Computed values

compound	symmetry	case	method	remark	result
amorphous SiO2 surface with an OH density of 4.1 nm⁻²	-	MoCl5 adsorbed on a full inhibitor layer of pivalic acid (bound by tBuCOOH + OH* → C5H9O2* + H2O; 2.8 per nm²), simulation cell cross-section 1.45 nm²	transition-state theory on rev-vdW-DF2//r²SCAN+rVV10	not checked against measurements; one patch of a glass that a learned potential made; the slab has a lower form; with estimated vibrations	Arrhenius activation energy for molecular desorption (400 °C) 0.70 eV; log10(k_des/s⁻¹) for molecular desorption at 250 °C 10.8; log10(k_des/s⁻¹) for molecular desorption at 400 °C 12.3
gas-phase reaction Bi(NEt2)3 → Bi(NHEt)(NEt2)2 + C2H4	-	-	PBE0-D3(BJ)	not checked against measurements	reaction enthalpy at 298 K 88.2 kJ mol⁻¹; reaction entropy at a temperature of 298 K and a pressure of 1 bar 171 J/(mol K)
H:Si0.5Ge0.5(100)-2×1 with both atoms of every dimer singly H-terminated	-	band of the symmetric C-H stretch of CH3 bonded to Si (3 modes per cell) at the reacting site after the step Si-H* + SiMe3(NMe2) → Si-SiMe3* + HNMe2, supercell cross-section 1.2 nm²	r²SCAN+rVV10	one random arrangement of the alloy; the product may have lower forms	mean bond length ⟨r⟩ of the stretching bonds 1.095 Å; Cartesian interatomic force constant along the bond 29.9 eV/Å²
fluorinated (10-10)-oriented wurtzite ZnO, fluorine areal density 11.9×10¹⁴ cm⁻²	-	ligand transfer F* + Ga(CH3)3 → CH3* + GaF(CH3)2, which hands CH3 to a top Zn atom (originally bonded to 4 F and 1 O), 1.34 nm^2 surface supercell	r²SCAN+rVV10	the surface is metastable, as it has a lower form	C-Zn distance of the newly formed bond in the product 1.95 Å
splitting of RuH(PF3)2* into RuH(PF3)* and PF3* on the RuAl(100) surface with aluminum as the outermost layer	-	-	harmonic transition-state theory on optB88-vdW//rev-vdW-DF2	the same calculation in rev-vdW-DF2 missed its lab check on barriers; only an estimate, as no saddle converged	log10(k1/s⁻¹), forward step, T = 200 °C -6.4; log10(k1/s⁻¹), forward step, T = 300 °C -2.8; log10(k1/s⁻¹), forward step, T = 400 °C -0.3
one Rh atom on free-standing monolayer h-BN with a single B vacancy, at 4% biaxial tension	-	-	RPBE on r²SCAN+rVV10 geometries	the same calculation in r2SCAN+rVV10 missed its lab check	Eb at the lowest-energy site, relative to the free atom (positive = bound) 7.92 eV; transition-state energy relative to the isolated atom, for passage through the sheet -6.25 eV; energy at the global minimum site vs. adatom on the pristine sheet -7.03 eV; transition-state energy for passing through the sheet, relative to an adatom on the pristine sheet -5.36 eV
stepped silicon (001)-(2×1) surface, rebonded SB edge structure, all other surface sites capped by H	-	reaction Si2H6(g) → SiH3* + SiH3* (dissociative adsorption) at two neighbouring rebonded atoms at a step's foot (bare Si and bare Si), periodic surface cell, 4.73 nm²	transition-state theory on HSE06-D3(BJ)//r²SCAN+rVV10	r2SCAN+rVV10 missed its lab check on barriers	log10 of the number of barrier crossings per second per free site from the gas at 1 Torr, 400 °C 4.3; log10 of the number of barrier crossings per second per free site from the gas at 1 Torr, 600 °C 3.9; log10 of the number of barrier crossings per second per free site from the gas at 1 Torr, 800 °C 3.7; log10 of the number of barrier crossings per second per free site from the gas at 1 Torr, 1000 °C 3.5; log10 of the rate constant in s⁻¹ from the adsorbed state at 400 °C 10.1; log10 of the rate constant in s⁻¹ from the adsorbed state at 600 °C 10.5
reaction (Cp)* → CHCHCHCHCH* on Ni/Si-terminated NiSi(010) (axes b < a < c)	-	-	harmonic transition-state theory on RPBE//rev-vdW-DF2	the surface itself rearranges; the barrier may be too low, as DFT didn't follow the whole path	lg(k_rev/s⁻¹) at 300 °C 5.6
fluorinated m-HfO2(001) with 7.6 bridging F/nm²	-	surface Hf atom (bonded to 4 O and 2 F, and to Cl of the adsorbate; 1.0 Å below the adsorbate-free surface's top heavy atom) beside intact adsorbed HfCl4, at a coverage of 0.95/nm²	PBEsol ΔSCF on r²SCAN+rVV10 geometries	its lab check passed, but had no case like this; one of several forms of this termination; the surface is metastable, as it has a lower form; less sure for a transition metal in a compound	XPS chemical shift of Hf 4f7/2 from the substrate component 0.05 eV
aluminum	Fm-3m	Pd solute substituting for Al at the edge dislocation with Burgers vector 1/2⟨110⟩, b = 1/2⟨110⟩, line direction ⟨112⟩, slip plane (111), defect spacing of 9.8 Å along the line	RPBE on PBEsol geometries	the same calculation in r2SCAN missed its lab check	defect–dislocation binding energy, positive for attraction 0.16 eV
InGaZnO4 in the amorphous state	-	O atom (bonded to 1 In and 3 Zn at 1.90 to 2.26 Å), non-defective cell, melt-quench realization 3	LAK on r²SCAN geometries	such values missed their lab check; a learned potential made the glass	¹⁷O quadrupolar coupling constant C_Q 2.38 MHz
gas-phase dissociation RuMe2 → RuMe + CH3	-	-	PBE0-D3(BJ)//ωB97X-D3(BJ)	not checked against measurements	energy required to break the bond at T = 0 K 2.28 eV